1. AcGaO (Cmcm): r²SCAN V/N 23.6 Å³/atom
2. Ba₄Bi₂O (I4/mmm): HSE06 computed minimum vertical gap between the valence and conduction bands 1.05 eV